formula; symmetry; case; method; result
VMoPt14; P4/mmm, no. 123; neutral H interstitial defect, supercell of 32 atoms; MGGAC; "average DOS within approximately ±0.4 eV of the Fermi level 0.890 states/eV per atom; electron spin polarization in an energy window around EF 14.94 %; total magnetic moment per cell 2.842 μB; largest atomic spin magnetic moment 1.571 μB"
Ta7NbC8; R-3m; Cl substituting for C (site 1 of 4), 12.5% Cl; HSE06; average DOS within approximately ±0.4 eV of the Fermi level 0.249 states/eV per atom
V4C2Si; Cmcm, no. 63; neutral vacant C site, supercell of 42 atoms; PBEsol; average DOS within approximately ±0.4 eV of the Fermi level 0.619 states/eV per atom
AuCu2Zn; P4/mmm; In substituting for Zn, 1 in 8; LDA; average DOS within approximately ±0.4 eV of the Fermi level 0.307 states/eV per atom
La5Si3O; Fmmm, no. 69; Ga replacing Si (9-fold site), 1 out of 12; r²SCAN; average DOS within approximately ±0.4 eV of the Fermi level 0.779 states/eV per atom
FeSi; Pm-3m; Sn substituting for Fe, 12.5% Sn; PBEsol+SOC; "average DOS within approximately ±0.4 eV of the Fermi level 0.629 states/eV per atom; total magnetic moment per cell 2.614 μB; largest atomic spin magnetic moment 0.751 μB; largest single-atom μ_orb (magnitude) 0.007 μB"
Ag4SnBi; F-43m, no. 216; neutral H interstitial defect, supercell of 24 atoms; HSE06; average DOS within approximately ±0.4 eV of the Fermi level 0.285 states/eV per atom
Nb5C4N; R-3m, no. 166; neutral vacant C site (site 2 of 2), supercell of 40 atoms; r²SCAN; average DOS within approximately ±0.4 eV of the Fermi level 0.376 states/eV per atom